DFT results

| formula | space group | case | theory | remark | intrinsic resistivity at 300 K [micro-ohm cm] |
|---|---|---|---|---|---|
| CaRu2P2 | I4/mmm | constrained to the CaNi2P2 lattice | DFT-PBEsol | - | 10.4 |
| TiTaNb2 | P4mm | constrained to the TiTaW2 lattice | DFT-r2SCAN | doubtful | 40.9 |